Simulation summary

Calculations on FeGa2Te4 [P-42m] with optB88-vdW (remark: not the ground state) yield a mean density of states in a window of roughly ±0.2 eV centred on E_F of 0.408 states/eV per atom, a spin polarization P close to the Fermi level of -45.37 % and a largest single-site spin moment (m_max) of 3.099 μB. With PBEsol+D3(BJ), we obtain for BaSr2CaO4 [Cmmm] an average electron effective mass of 0.51 m_e. With r2SCAN, we obtain for KNa2PO4 [I-42m] (on the lattice of KNa2AsO4) a mean nearest-neighbor separation of 1.923 angstrom and an average P-site bond length (4 nearest neighbors) of 1.555 angstrom. Calculations on 2H delafossite AlCuO2 (biaxially strained by -2% in the (11-20) plane) with DD-RSH-CAM yield a theoretical direct band gap of 5.007 eV. With SevenNet-0 (machine-learned potential), we obtain for LuS4V [C2/c] a bulk modulus B_0 of 73 GPa. With PBEsol, we obtain for AsCo4S4Sb3 [P1] a V/N of 15 Å³ per atom. Calculations on Cd3PbS2Te2 [P3m1] with PBEsol yield a V/N of 31 Å³ per atom. With PBEsol, we obtain for AcScTeO6 [P312] a formation energy from the elements of -2.6 eV per atom. Calculations on cubic CaGeO3 perovskite [Pm-3m] with PET-MAD-S 1.6 (machine-learned potential) yield a frequency of the lowest Γ-point optical mode (negative values denote imaginary frequencies) of 139.2 1/cm. With DD-r²SCANH, we obtain for Rb2NaAsF6 [Fm-3m] a theoretical energy gap of 8.5 eV. With PBEsol, we obtain for CuGeY2 [Amm2] a frequency of the lowest Γ-point optical mode (negative values denote imaginary frequencies) of 109.7 1/cm. With B3LYP, we obtain for Ga5P2As2Sb [I-4m2] a theoretical direct band gap of 1.524 eV.